DFT results

NiCaGeSi2 in I4mm by r²SCAN → imaginary dielectric function ε2 (interband only) at 3 eV 19, imaginary dielectric function ε2 (interband only) at 5 eV 9.8
TiTeS in P3m1 by r2SCAN+rVV10 → imaginary dielectric function ε2 (interband only) at 0.5 eV 3.7, imaginary dielectric function ε2 (interband only) at 0.75 eV 28, imaginary dielectric function ε2 (interband only) at 1 eV 29, imaginary dielectric function ε2 (interband only) at 1.25 eV 28, imaginary dielectric function ε2 (interband only) at 1.5 eV 11, imaginary dielectric function ε2 (interband only) at 2 eV 8.9
Ru2NpGd in P4/mmm by r²SCAN → imaginary dielectric function ε2 (interband only) at 3 eV 21, imaginary dielectric function ε2 (interband only) at 5 eV 12
AlInMg2 in I4/mmm by r²SCAN → imaginary dielectric function ε2 (interband only) at 3 eV 7.2, imaginary dielectric function ε2 (interband only) at 5 eV 1.2
In4Mg9 in I4/m by r²SCAN → imaginary dielectric function ε2 (interband only) at 0.5 eV 144, imaginary dielectric function ε2 (interband only) at 0.75 eV 86, imaginary dielectric function ε2 (interband only) at 1 eV 62, imaginary dielectric function ε2 (interband only) at 1.25 eV 51, imaginary dielectric function ε2 (interband only) at 1.5 eV 37, imaginary dielectric function ε2 (interband only) at 2 eV 16
Sn4Pt2Pd in R-3m by r²SCAN → imaginary dielectric function ε2 (interband only) at 0.5 eV 35, imaginary dielectric function ε2 (interband only) at 0.75 eV 45, imaginary dielectric function ε2 (interband only) at 1 eV 30, imaginary dielectric function ε2 (interband only) at 1.25 eV 28, imaginary dielectric function ε2 (interband only) at 1.5 eV 19, imaginary dielectric function ε2 (interband only) at 2 eV 16
In2Ir5B4 in Cm by r²SCAN → imaginary dielectric function ε2 (interband only) at 0.5 eV 38, imaginary dielectric function ε2 (interband only) at 0.75 eV 24, imaginary dielectric function ε2 (interband only) at 1 eV 25, imaginary dielectric function ε2 (interband only) at 1.25 eV 20, imaginary dielectric function ε2 (interband only) at 1.5 eV 17, imaginary dielectric function ε2 (interband only) at 2 eV 17
Ca3PtCu in Pmmn by r²SCAN → imaginary dielectric function ε2 (interband only) at 0.5 eV 33, imaginary dielectric function ε2 (interband only) at 0.75 eV 28, imaginary dielectric function ε2 (interband only) at 1 eV 23, imaginary dielectric function ε2 (interband only) at 1.25 eV 22, imaginary dielectric function ε2 (interband only) at 1.5 eV 18, imaginary dielectric function ε2 (interband only) at 2 eV 8.5
Y4Pt3Ga in Pmm2 by r²SCAN → imaginary dielectric function ε2 (interband only) at 0.5 eV 73, imaginary dielectric function ε2 (interband only) at 0.75 eV 51, imaginary dielectric function ε2 (interband only) at 1 eV 35, imaginary dielectric function ε2 (interband only) at 1.25 eV 26, imaginary dielectric function ε2 (interband only) at 1.5 eV 22, imaginary dielectric function ε2 (interband only) at 2 eV 10
YGa5Al in P4/mmm by r²SCAN → imaginary dielectric function ε2 (interband only) at 0.5 eV 59, imaginary dielectric function ε2 (interband only) at 0.75 eV 59, imaginary dielectric function ε2 (interband only) at 1 eV 62, imaginary dielectric function ε2 (interband only) at 1.25 eV 69, imaginary dielectric function ε2 (interband only) at 1.5 eV 59, imaginary dielectric function ε2 (interband only) at 2 eV 40
AlY4SeS2 in P2/m by r²SCAN → imaginary dielectric function ε2 (interband only) at 0.5 eV 31, imaginary dielectric function ε2 (interband only) at 0.75 eV 25, imaginary dielectric function ε2 (interband only) at 1 eV 22, imaginary dielectric function ε2 (interband only) at 1.25 eV 17, imaginary dielectric function ε2 (interband only) at 1.5 eV 13, imaginary dielectric function ε2 (interband only) at 2 eV 9.7
Rh2Nb6Ti in C2/m by r²SCAN → imaginary dielectric function ε2 (interband only) at 3 eV 18, imaginary dielectric function ε2 (interband only) at 5 eV 15